Simulation summary

Pd6AuIn5 (Immm) was studied in GGA-PBEsol (remark: without LO-TO splitting), where its highest Γ-point phonon frequency equals 186 cm-1.

Ta3SrBa3NaO12 (R-3m) was studied in GGA-PBEsol (remark: doubtful), where its directional harmonic mean hole mass ⟨1/mh*⟩⁻¹ equals 3.393 m₀.